With DFT (PBEsol), we obtain for Sc4SbTe3 in I4/mmm a density of states within about 0.2 eV of the Fermi level of 0.629 states/eV per atom, a shear modulus (Hill average) of 34.29 GPa, a Young's modulus (Hill average) of 88.51 GPa, an elastic constant C11 of 174.2 GPa, an elastic constant C12 of 21.19 GPa and an elastic constant C13 of 19.69 GPa.
Calculations on the neutral point defect v_W (site 3 of 3) in W3VS5Se3 in Pm (24-atom simulation cell) with r2SCAN+rVV10+SOC yield a density of states within about 0.4 eV of the Fermi level of 0.366 states/eV per atom.